| Compound | System | Method | Remark | Ground-state Bader charge of Si [e] | q_Bader(Si) with the core hole (hole charge included) [e] |
|---|---|---|---|---|---|
| F/Si(100)-(2×1) (1 ML, one F per dimer atom) | surface Si atom (bonded to F and 2 Si, and to C of the adsorbate; 1.4 Å below the adsorbate-free surface's top heavy atom) beside reacted acetic acid (inserted into a surface Si-Si bond), coverage 0.85 per nm² | r²SCAN on r²SCAN+rVV10 geometries | other products may be lower | 1.44 | 0.40 |